DFT results

At the r2SCAN level, Hf2VMo3Si3 (#38) shows an avg. distance from V to its 11 NNs of 2.802 Å.
At the r2SCAN level, V3WCo4Ge4 (#6) shows an avg. distance from V to its 11 NNs of 2.690 Å and an avg. distance from W to its 11 NNs of 2.708 Å.